First-principles data

[phonons alone in PBEsol, at 300 K] Hf5O2 (space group C2/c): electron MFP at 300 K = 6.3 nm
[the Boltzmann equation for a metal (on r2SCAN's electron-phonon coupling, with PBEsol's spin-orbit correction)] Ti7TaC8 (space group Fm-3m, No. 225): electron MFP at 300 K = 13.7 nm, ρph(300 K) = 13.67 μΩ·cm, r2SCAN resistivity of a square wire of width 8 nm at 300 K, including any spin-orbit correction = 23.3 μΩ·cm, r2SCAN Drude scattering time τ of electrons at 300 K, including any SOC correction = 18.2 fs, resistivity anisotropy ρ_max/ρ_min (r2SCAN, with any spin-orbit correction) = 1.00, ρph(300 K) along the best-conducting direction (r2SCAN, SOC-corrected where applicable) = 13.67 μΩ·cm
[phonons alone in r2SCAN, at 300 K] Ni2AlGe3 (space group C2221): electron MFP at 300 K = 17.0 nm, ρph(300 K) = 13.28 μΩ·cm
[phonons alone in PBEsol, at 300 K] Nb5Se4 (space group I4/m, No. 87): electron MFP at 300 K = 3.4 nm
[phonons alone in r2SCAN, at 300 K] LaMg4Ag2 (space group P4_2/mnm, No. 136): electron MFP at 300 K = 9.1 nm, ρph(300 K) from r2SCAN with any SOC correction = 26.67 μΩ·cm
[phonons alone in r2SCAN, at 300 K] SmPd2Ga2 (space group I4/mmm): electron MFP at 300 K = 4.62 nm, ρph(300 K) from r2SCAN with any SOC correction = 24.70 μΩ·cm
[phonons alone in PBEsol, at 300 K] YRhSn (space group P-62m): electron MFP at 300 K = 4.8 nm
[the Boltzmann equation for a metal (on r2SCAN's electron-phonon coupling, with PBEsol's spin-orbit correction)] NaAuSb (space group F-43m, No. 216): electron MFP at 300 K = 6.01 nm, ρph(300 K) from r2SCAN with any SOC correction = 23.96 μΩ·cm, r2SCAN resistivity of a square wire of width 8 nm at 300 K, including any spin-orbit correction = 38.1 μΩ·cm, r2SCAN Drude scattering time τ of electrons at 300 K, including any SOC correction = 7.7 fs, resistivity anisotropy ρ_max/ρ_min (r2SCAN, with any spin-orbit correction) = 1.00, ρph(300 K) along the best-conducting direction (r2SCAN, SOC-corrected where applicable) = 23.96 μΩ·cm
[phonons alone in PBEsol, at 300 K] ScZr2N3 (space group Immm, No. 71): electron MFP at 300 K = 8.9 nm
[phonons alone in r2SCAN, at 300 K] TiZnAl2 (space group P4/mmm, No. 123): electron MFP at 300 K = 22.0 nm, ρph(300 K) = 6.71 μΩ·cm
[phonons alone in r2SCAN, at 300 K] ruthenium diboride (space group Pmmn, No. 59): electron MFP at 300 K = 8.9 nm, ρph(300 K) from r2SCAN with any SOC correction = 28.38 μΩ·cm
[phonons alone in PBEsol, at 300 K] YAgBi2 (space group P4/nmm): electron MFP at 300 K = 11.6 nm